## Sn3GeO8 (Immm)
HSE06+D3(BJ) results
calculated largest gap near E_F: 2.979 eV
calculated HOMO-LUMO gap: 2.979 eV